* monoclinic diindium pentatelluride (In2Te5) [C2/m, #12], 2D sheet, 2 layers: rVV10 cleavage energy 0.41 J m-2
* Sr3Pd2Sn3 [C2/m], (010) surface, 4.7 Å film: HSE06 computed band-gap energy 0.00 eV
* B3AlNAsP2 [Pm]: SCAN (remark: doubtful: it includes the strain energy of another functional's geometry) mixing enthalpy with respect to Amm2 B3AlNP3 and Amm2 B3AlNAs3 23.34 meV atom⁻¹
* tetragonal PdAu12Ag3 [P4/mmm, #123]: r2SCAN lattice parameter along the a axis 4.114 angstrom, cell length c 16.34 angstrom